Compound  System  Functional  Remark  Result
gas-phase abstraction Ir(acac)(cod) + CH3 → Ir(cyclo[CH2CH2CHCHCH2CHCHCH])(acac) + CH4  acac: acetylacetonate, cod: 1,5-cyclooctadiene  ωB97M-V//ωB97X-D3(BJ)  this method missed its lab check on transition metals' reaction enthalpies  reaction enthalpy at 298 K -57.0 kJ/mol; Gibbs energy of reaction at 100 °C and 1 bar -59.4 kJ/mol; Gibbs energy of reaction at 200 °C and 1 bar -60.0 kJ/mol; Gibbs energy of reaction at 300 °C and 1 bar -60.5 kJ/mol; Gibbs energy of reaction at 400 °C and 1 bar -61.0 kJ/mol
the reactant complex of the gas-phase oxidative addition RhCl(PF3) + H2S → RhH(SH)Cl(PF3)  triplet  ωB97X-D3(BJ)  -  entropy at 298 K and 1 bar relative to the separated reactants -122.4 J/(mol K); total Hirshfeld charge on the first reactant's atoms -0.20 e; net spin population on the first reactant's atoms 1.88